First-principles data

r2SCAN predicts that orthorhombic Al3P2As (Imm2, no. 44) has a formation energy of -0.71 eV/atom.